First-principles data

Task: estimate the r2SCAN result for V substituting for Ti in Zr2TiC3 (space group I4/mmm) (1 in 5).
Answer: density of states within about 0.4 eV of the Fermi level 0.182 states/eV per atom

Task: estimate the PBEsol result for Sn2Ge2SeTe3 (space group Cm) (remark: doubtful: the gap is so narrow that the bands may be inverted).
Answer: electron effective mass 0.15 m_e

Q: What does LDA give for an intermetallic MnGaSn(001) slab (space group #139) (6.1 Å film) (remark: doubtful)?
A: The work function is 4.8 eV.

Task: estimate the r2SCAN result for calcium-site sodium in calcium silver tantalum sulfide CaAgTaS₄ (space group #63) (1 in 4).
Answer: substitution energy 3.3 eV

Task: estimate the HISS result for KHSeO₃ (space group #2).
Answer: theoretical band gap 6.6 eV

Q: What does MS0 give for the molybdenum tungsten platinum silicide MoWPt₄Si₆ (space group #6)?
A: The density of states within about 0.4 eV of the Fermi level is 0.190 states/eV per atom and the energy of mixing from MoPt2Si3 and WPt2Si3 in the Pmc21 structure is -0.515 meV/atom.

Q: What does HSE06 give for neutral interstitial chlorine in sodium lutetium chloride Na₃LuCl₆ (space group #148) (30-atom cell, from the pure elements) (remark: doubtful: it includes the strain energy of another functional's geometry)?
A: The formation energy is 1.0 eV.

Q: What does TM give for NiSn2 (space group Pnma)?
A: The density of states within about 0.4 eV of the Fermi level is 0.495 states/eV per atom.